DFT results

Within rigid-ion Morse (force field), ZrSi2O6 in C222 (-1.2% biaxial strain in the (001) plane) is found to have an atomic volume of 18 Å³ per atom.

LuCrO3 in Pnma (+3% biaxial strain in the (001) plane) was studied in HSE06 (remark: not the ground state), where its largest local magnetic moment (spin contribution) equals 2.442 μB. Measurements on unstrained LuCrO3 (Pnma) find an ordered moment of 2.51 μB (for Cr, 4.2 K).

Li2ZrN2 in P-3m1, #164 (+1.5% axial strain in the [11-20] direction) was studied in GW (G0W0 from PBE), where its calculated bandgap equals 2.6 eV.

Within rigid-ion Morse (force field), Ba3Ti2SnO9 in P4/mmm, #123 is found to have a bulk modulus B0 of 159 GPa.